Computed values

Crystal	Case	Functional	Remark	Result
BaTiO$_3$–BaSnO$_3$ perovskite superlattice with (001) orientation	2 and 2 cation planes in turn, stress-free, space group Amm2, pseudocubic axes a ≤ b	DFT-LDA	not checked against measurements; its symmetry isn't settled	polar displacement parallel to a averaged over titanium sites 0.126 Å; avg. Ti polar shift ∥ b 0.126 Å; average polar shift of Ti in the c direction 0.000 Å; ionic polarization calculated from formal charges 13.3 μC/cm²
BaTiO$_3$–CaTiO$_3$ perovskite superlattice with (111) orientation	repeat unit of 3 then 1 cation planes, zero applied stress, P1 symmetry, axes a ≤ b ≤ c of the pseudocubic cell	GGA-PBEsol	not checked against measurements	polar displacement parallel to a averaged over titanium sites 0.002 Å; avg. Ti polar shift ∥ b 0.045 Å; average polar shift of Ti in the c direction 0.191 Å